Calculated properties

Crystal  System  Theory  Remark  Activation energy relative to the separately adsorbed reactants [eV]
reaction Ir(acac)(CO)2* + O* → Ir(acac)(CO)* + CO2* on Ir(111)  acac: acetylacetonate  rev-vdW-DF2  this method missed its lab check; the saddle is only one stage's, and another may be higher; DFT didn't follow the whole path  1.52
reaction Mo(N(CH3)2)4* + H* → Mo(N(CH3)2)3* + HN(CH3)2* on Si-terminated tetragonal MoSi2(112)  -  r2SCAN+rVV10//rev-vdW-DF2  the same calculation in rev-vdW-DF2 missed its lab check; the path may rise further; only an estimate, as no saddle converged  0.78
reaction CH2C* + O* → CHC* + OH* on the Ru(0001) surface  -  optB88-vdW//rev-vdW-DF2  the same calculation in rev-vdW-DF2 missed its lab check  1.89
the reaction Rh(hfac)(CO)2* + O* → Rh(hfac)(CO)* + CO2* on Rh(211)  hfac: hexafluoroacetylacetonate  RPBE//rev-vdW-DF2  the saddle is only one stage's, and another may be higher; DFT didn't follow the whole path  1.76
*Ni(CH3)Cl + *H → *NiCl + *CH4 on the mixed Al/Ni-terminated NiAl(110) surface  -  optB88-vdW//rev-vdW-DF2  the same calculation in rev-vdW-DF2 missed its lab check; the saddle is only one stage's, and another may be higher; DFT didn't follow the whole path  0.40
reaction Hf(N(CH3)2)(NH2)* + H* → Hf(NH2)* + HN(CH3)2* on Hf/N-terminated HfN(100)  -  rev-vdW-DF2  this method missed its lab check; the program warned about an electronic state; the saddle is only one stage's, and another may be higher; DFT didn't follow the whole path  2.58
MoF6(a) + SiH3(a) → MoF5(a) + SiH3F(a) on a Mo(110) surface  -  RPBE//rev-vdW-DF2  an adsorbed state has a lower form, perhaps behind a barrier; only an estimate, as no saddle converged  1.21
reaction NH3* + I* → NH2* + HI* on Si-terminated ZrSi2(021) (axes c < a < b)  -  rev-vdW-DF2  this method missed its lab check  1.41